Calculated properties

We ran HSE06 (partly with r2SCAN force constants) + T-matrix and Boltzmann transport on substitutional Mn on the C site in beta-SiC (+2 charge state with 3 unpaired spins, manganese displaced to an interstitial-like position next to its vacated site, excluding scattering by free carriers) (remark: the same calculation in r2SCAN missed its lab check on dopants that give free carriers; the defect's scattering is probably a little low; leaves out scattering by the defect's spin or reorientation; may not be converged in the phonon mesh; from a small supercell, whose images affect the defect strongly) and found that its critical defect density nc for a 10% loss of lattice thermal conductivity (LTC) at room temperature is 1.8e+18 per cm³ and its critical defect density nc for a 50% loss of lattice thermal conductivity (LTC) at room temperature is 3.2e+19 per cm³. We ran r2SCAN + T-matrix and Boltzmann transport on interstitial Si in wurtzite AlN [P63mc] (charge +4, no free-carrier scattering, averaged over directions) (remark: this method missed its lab check on dopants that give free carriers; the defect's scattering is probably a little low; rough, as an atom is too loosely held to be harmonic) and found that its critical defect density nc for a 10% loss of lattice thermal conductivity (LTC) at room temperature is 2.7e+18 per cm³ and its critical defect density nc for a 50% loss of lattice thermal conductivity (LTC) at room temperature is 3.6e+19 per cm³. When Pt on Ge's site in zinc-blende GeSi [F-43m] (ordered model, neutral) is calculated with r2SCAN + T-matrix and Boltzmann transport (remark: this method missed its lab check; rough, as its electronic state depends on the k-points; the real, disordered material conducts heat much less well; rough, as an atom is too loosely held to be harmonic), the critical defect density nc for a 10% loss of lattice thermal conductivity (LTC) at room temperature is 5.1e+17 per cm³ and the critical defect density nc for a 50% loss of lattice thermal conductivity (LTC) at room temperature is 9.8e+18 per cm³. When the point defect Pd_C in C (carbon) [Fd-3m, cubic] (-1 charge state with 3 unpaired e⁻, excluding scattering by free carriers) is calculated with PBEsol (partly with r2SCAN force constants) + T-matrix and Boltzmann transport (remark: the same calculation in r2SCAN missed its lab check on dopants that give free carriers; leaves out scattering by the defect's spin or reorientation; from a small supercell, whose images affect the defect strongly), the critical defect density nc for a 10% loss of lattice thermal conductivity (LTC) at room temperature is 1.4e+18 per cm³ and the critical defect density nc for a 50% loss of lattice thermal conductivity (LTC) at room temperature is 2.1e+19 per cm³. When the point defect Br_N in hexagonal gallium nitride (direction-averaged, defect charge +2, carrier-phonon scattering not included) is calculated with HSE06 (partly with r2SCAN force constants) + T-matrix and Boltzmann transport (remark: the same calculation in r2SCAN missed its lab check on dopants that give free carriers; the defect's scattering is probably a little low), the critical defect density nc for a 10% loss of lattice thermal conductivity (LTC) at room temperature is 3.9e+18 per cm³ and the critical defect density nc for a 50% loss of lattice thermal conductivity (LTC) at room temperature is 6.2e+19 per cm³. When C on Al's site in AlSb [F-43m] (charge +1, no free-carrier scattering) is calculated with PBEsol (partly with r2SCAN force constants) + T-matrix and Boltzmann transport (remark: the same calculation in r2SCAN missed its lab check on dopants that give free carriers; the defect's scattering is probably a little low), the critical defect density nc for a 10% loss of lattice thermal conductivity (LTC) at room temperature is 1.1e+19 per cm³ and the critical defect density nc for a 50% loss of lattice thermal conductivity (LTC) at room temperature is 2.2e+20 per cm³. We ran r2SCAN + T-matrix and Boltzmann transport on the point defect Ti_B in zinc-blende boron phosphide (q = +1, Ti relaxed off-site, no electron–phonon scattering) (remark: this method missed its lab check on dopants that give free carriers) and found that its critical defect density nc for a 10% loss of lattice thermal conductivity (LTC) at room temperature is 1.4e+18 per cm³ and its critical defect density nc for a 50% loss of lattice thermal conductivity (LTC) at room temperature is 2.9e+19 per cm³. When the point defect Ru_Si in diamond cubic silicon (neutral charge state) is calculated with HSE06 (partly with r2SCAN force constants) + T-matrix and Boltzmann transport (remark: the same calculation in r2SCAN missed its lab check; from a small supercell, whose images affect the defect strongly), the critical defect density nc for a 10% loss of lattice thermal conductivity (LTC) at room temperature is 4e+18 per cm³ and the critical defect density nc for a 50% loss of lattice thermal conductivity (LTC) at room temperature is 8.7e+19 per cm³. When Fe on In's site in ZnInGaO4 [R3m] (ordered model, charge +2, 3 unpaired electrons, no free-carrier scattering, averaged over directions) is calculated with r2SCAN + T-matrix and Boltzmann transport (remark: this method missed its lab check on dopants that give free carriers; the defect's scattering is probably a little low; leaves out scattering by the defect's spin or reorientation; the change in the bonds probably reaches beyond the atoms calculated; the real, disordered material conducts heat much less well), the critical defect density nc for a 10% loss of lattice thermal conductivity (LTC) at room temperature is 4e+19 per cm³ and the critical defect density nc for a 50% loss of lattice thermal conductivity (LTC) at room temperature is 7.6e+20 per cm³. We ran PBEsol (partly with r2SCAN force constants) + T-matrix and Boltzmann transport on the point defect P_O in bixbyite indium oxide [Ia-3, cubic] (q = +1, P relaxed off-site, no electron–phonon scattering) (remark: the same calculation in r2SCAN missed its lab check on dopants that give free carriers; the defect's scattering is probably a little low) and found that its critical defect density nc for a 10% loss of lattice thermal conductivity (LTC) at room temperature is 2.6e+19 per cm³ and its critical defect density nc for a 50% loss of lattice thermal conductivity (LTC) at room temperature is 4.8e+20 per cm³. When the point defect Sn_Ge in tetragonal germanium dioxide (charge state 0, orientational average) is calculated with r2SCAN + T-matrix and Boltzmann transport (remark: this method missed its lab check), the critical defect density nc for a 10% loss of lattice thermal conductivity (LTC) at room temperature is 6.6e+19 per cm³. When the point defect Ti_Hf in monoclinic hafnium oxide (charge state 0, orientational average) is calculated with PBEsol (partly with r2SCAN force constants) + T-matrix and Boltzmann transport (remark: the same calculation in r2SCAN missed its lab check; the host's anharmonic force constants fit less well than usual), the critical defect density nc for a 10% loss of lattice thermal conductivity (LTC) at room temperature is 1.6e+20 per cm³. We ran HSE06 (partly with r2SCAN force constants) + T-matrix and Boltzmann transport on the point defect Be_Ga in monoclinic gallium oxide (Ga_tet site, q = -1, direction-averaged, no scattering from free electrons or holes) (remark: the same calculation in r2SCAN missed its lab check on dopants that give free carriers; the defect's scattering is probably a little low; the change in the bonds probably reaches beyond the atoms calculated) and found that its critical defect density nc for a 10% loss of lattice thermal conductivity (LTC) at room temperature is 1.4e+20 per cm³. When the point defect Fe_i in zinc-blende aluminum arsenide (charge-neutral, N↑ − N↓ = 2) is calculated with PBEsol (partly with r2SCAN force constants) + T-matrix and Boltzmann transport (remark: the same calculation in r2SCAN missed its lab check; leaves out scattering by the defect's spin or reorientation), the critical defect density nc for a 10% loss of lattice thermal conductivity (LTC) at room temperature is 9.7e+18 per cm³ and the critical defect density nc for a 50% loss of lattice thermal conductivity (LTC) at room temperature is 1.3e+20 per cm³. We ran PBEsol (partly with r2SCAN force constants) + T-matrix and Boltzmann transport on the point defect Be_Mg in rock-salt magnesium oxide (charge-neutral defect, Be displaced from the lattice site after relaxation) (remark: the same calculation in r2SCAN missed its lab check) and found that its critical defect density nc for a 10% loss of lattice thermal conductivity (LTC) at room temperature is 4e+19 per cm³ and its critical defect density nc for a 50% loss of lattice thermal conductivity (LTC) at room temperature is 6.6e+20 per cm³. We ran PBEsol (partly with r2SCAN force constants) + T-matrix and Boltzmann transport on the point defect Sb_B in c-boron nitride (+1 charge state with 1 unpaired e⁻, excluding scattering by free carriers) (remark: the same calculation in r2SCAN missed its lab check on dopants that give free carriers; the defect's scattering is probably a little low; leaves out scattering by the defect's spin or reorientation; from a small supercell, whose images affect the defect strongly) and found that its critical defect density nc for a 10% loss of lattice thermal conductivity (LTC) at room temperature is 2.1e+18 per cm³ and its critical defect density nc for a 50% loss of lattice thermal conductivity (LTC) at room temperature is 3.5e+19 per cm³. We ran PBEsol (partly with r2SCAN force constants) + T-matrix and Boltzmann transport on H on As's site in zinc-blende GaAs [F-43m] (charge +2, H relaxed off the site, no free-carrier scattering) (remark: the same calculation in r2SCAN missed its lab check on dopants that give free carriers; the defect's scattering is probably a little low; rough, as an atom is too loosely held to be harmonic) and found that its critical defect density nc for a 10% loss of lattice thermal conductivity (LTC) at room temperature is 1.4e+18 per cm³ and its critical defect density nc for a 50% loss of lattice thermal conductivity (LTC) at room temperature is 2.6e+19 per cm³. We ran PBEsol (partly with r2SCAN force constants) + T-matrix and Boltzmann transport on the point defect H_i in diamond-cubic germanium [Fd-3m, cubic] (charge state +1, free-carrier scattering neglected) (remark: the same calculation in r2SCAN missed its lab check on dopants that give free carriers; the host's gap nearly or wholly closes in this functional; rough, as an atom is too loosely held to be harmonic) and found that its critical defect density nc for a 10% loss of lattice thermal conductivity (LTC) at room temperature is 5.2e+19 per cm³. We ran PBEsol (partly with r2SCAN force constants) + T-matrix and Boltzmann transport on the point defect C_Si in β-silicon nitride (charge state 0, orientational average) (remark: the same calculation in r2SCAN missed its lab check; this method makes the pure crystal's conductivity far too high; a defect's relative effect may be much too large) and found that its critical defect density nc for a 10% loss of lattice thermal conductivity (LTC) at room temperature is 3.3e+19 per cm³ and its critical defect density nc for a 50% loss of lattice thermal conductivity (LTC) at room temperature is 5.4e+20 per cm³.